Simulation summary

Formula  Space group  Method  Result
LiEuP4O12  C2/c  DFT (r2SCAN)  bulk over shear modulus 1.77; longitudinal sound speed 5.35 km/s; transverse sound speed 3.04 km/s; mean sound speed 3.38 km/s; Debye temperature 432 K; minimum lattice thermal conductivity 1.2 W/(m K)
Fr2Np3O8(TeO3)2  P-1, #2  r2SCAN+U  energy above hull 1 meV/atom; density 6.43 g/cm³